DFT results

At the r²SCAN level, FeCo6 (space group R-3m) shows a ΔH_f of -0.05 eV per atom. At the r²SCAN level, Ag2AsCuS4 (space group I-4, #82) shows a ΔH_f of -0.19 eV per atom. According to r²SCAN, Cu9LaLi2 (space group P4/mbm, #127) has a ΔH_f of -0.11 eV per atom. According to r2SCAN+rVV10, La2ZrN (space group Immm) has a ΔH_f of -0.82 eV per atom. At the r2SCAN+rVV10 level, In2SnBr6 (space group R3) shows a ΔH_f of -0.86 eV per atom. At the r²SCAN level, Gd2Se5Sn (space group Pbam, #55) shows a ΔH_f of -1.48 eV per atom. According to r²SCAN, Ge2LaRh2 (space group I4/mmm, #139) has a ΔH_f of -0.97 eV per atom. According to revTPSS, C6HfZr5 (space group C2/m, #12) has a ΔH_f of -1.00 eV per atom.